First-principles data

Q: What does HSE06 hybrid DFT give for rhombohedral Ag2CdLa (space group R-3m, rhombohedral)?
A: The cell volume per atom is 24.1 A^3/atom.